Computed values

Crystal	Method	Remark	σ[ε(+2/0)] across sites at the VBM [eV]	VBM-referenced (+2/0) transition level standard deviation over sites at the upper edge of the valence band [eV]
self-trapped holes (a peroxide at charge +2) in amorphous In-Zn oxide (In:Zn = 1:5)	HSE06	a learned potential made the glass; not checked against measurements, and a related check on crystals missed	0.19	0.15
holes self-trapped as a peroxide in the +2 charge state in amorphous indium zinc oxide (In:Zn atomic ratio 1:2)	DD-PBE0	a learned potential made the glass; not checked against measurements, and a related check on crystals missed	0.15	0.09
+2 charge state of the peroxide created when holes self-trap in amorphous InGaZnO4	HSE06	a learned potential made the glass; not checked against measurements, and a related check on crystals missed	0.17	0.17